- trigonal AlSi2Y (P-3m1), neutral silicon vacancy (V_Si) (4-fold site), vs. pure elements, 32 atoms/cell: PET-MAD-S 1.6 (machine-learned potential) formation enthalpy 1.3 eV
- La8Sb5Te (I-4), neutral La vacancy (site 1 of 2), 28-atom cell, from the pure elements: DFT-LDA (remark: doubtful: it includes the strain energy of another functional's geometry) formation enthalpy 2.0 eV
- CaMg2PAs (P3m1), neutral Ca interstitial, 30-atom cell, from the pure elements: r2SCAN meta-GGA formation enthalpy 2.5 eV
- monoclinic HfO4V (P2/c), neutral lithium interstitial (Li_i), vs. pure elements, 24 atoms/cell: HSE06 hybrid DFT (remark: doubtful: it includes the strain energy of another functional's geometry) formation enthalpy -0.7 eV
- tetragonal CuIn2MnS4 (I-42m), neutral sulfur vacancy (V_S), vs. pure elements, 32 atoms/cell: HSE06 hybrid DFT (remark: doubtful: it includes the strain energy of another functional's geometry) formation enthalpy 0.4 eV
- BaBr2 (P31m), neutral Ba vacancy (site 2 of 2), 27-atom cell, Br-rich: DFT (PBEsol) (remark: doubtful) formation enthalpy 1.2 eV
- tetragonal S5Sn4 (I4/m), neutral tin vacancy (V_Sn), supercell size: 36 atoms, chemical potential limit: S-rich: DFT (PBEsol) formation enthalpy 0.1 eV
- monoclinic MoSe10Ta4 (Cm), neutral tantalum vacancy (V_Ta) (site 1 of 4), vs. pure elements, 45 atoms/cell: r²SCAN+D3(BJ) formation enthalpy 4.6 eV
- tetragonal Ga4Ni3Y2Zn (P-4m2), neutral nickel vacancy (V_Ni) (5-fold site), vs. pure elements, 30 atoms/cell: r2SCAN meta-GGA formation enthalpy 1.0 eV
- rhombohedral AlAu4P10 (R3m), neutral aluminum-on-gold antisite (Al_Au) (4-fold site), vs. pure elements, 30 atoms/cell: DFT-LDA (remark: doubtful: it includes the strain energy of another functional's geometry) formation enthalpy 0.1 eV
- monoclinic Cd5PbS3Se3 (Cm), neutral selenium vacancy (V_Se) (site 3 of 3), vs. pure elements, 36 atoms/cell: DFT-LDA (remark: doubtful: it includes the strain energy of another functional's geometry) formation enthalpy 2.5 eV
- tetragonal CoMgNNi2 (P4/mmm), neutral cobalt vacancy (V_Co), vs. pure elements, 30 atoms/cell: MACE-MPA-0 (machine-learned potential) formation enthalpy 0.3 eV